- Co(0001) surface alloy with 25 at.% Zr in the outermost layer: RPBE (remark: the added element's arrangement is assumed) εd (surface-layer Zr, EF = 0) 0.72 eV